Calculated properties

Formula & Symmetry & Case & Method & net spin moment [μB per atom] \\
\hline
CoAgNi$_5$ & R3m & constrained to the CoAgCu$_5$ lattice & DFT (r2SCAN) & 0.81 \\